First-principles data

free-standing (010) slab of monoclinic (P21/c) Hf0.5Zr0.5O2 with 6 cation layers, 2 H2O adsorbed on each side of the slab per 27 Å² cell, alternating Hf and Zr cation planes
functional: one-shot HSE06 on r2SCAN+rVV10 orbitals and geometries
remark: the same calculation in r2SCAN+rVV10 missed its lab check
surface energy (mean of both faces, relative to the crystal and free H2O at 0 K): -0.09 J/m2
energy change from the bare film (per H2O taken up, negative if favorable): -1.199 eV

Si-site vacancy at the Ir/Si-terminated surface of the MnP-type IrSi(010) slab, ideal truncation of the bulk crystal
functional: RPBE
remark: the same calculation in r2SCAN missed its lab check on pure metals' adatoms; the perfect crystal would probably distort at 0 K; a lower path may exist; this ideal face wouldn't be stable in equilibrium; the crystal distorts easily, so it may depend on the cell; may not be converged with the cell's size
activation energy of diffusion, formation plus migration (along [100], stoichiometric crystal at 300 °C): 1.60 eV
activation energy of diffusion, formation plus migration (across [100], stoichiometric crystal at 300 °C): 1.66 eV